DFT results

1. the reaction Ru(tmm)(CO)3* + O* → Ru(tmm)(CO)2* + CO2* on Ru(0001) precovered with 10.1 O per nm², 1.59 nm² cell, tmm: trimethylenemethane: rev-vdW-DF2 (remark: the barrier may be far too high, as the path may not begin at the reactant's lowest pose; the barrier may be too low, as DFT didn't follow the whole path; DFT didn't follow the whole path) Ru-C distance in the transition state (breaking bond) 3.06 Å, C-O distance in the transition state (forming bond) 1.29 Å, magnitude of the transition state's imaginary frequency (rigid slab) 176 cm-1, net Bader charge on the adsorbate in the transition state -0.36 e, zero-point correction to the forward barrier 0.00 eV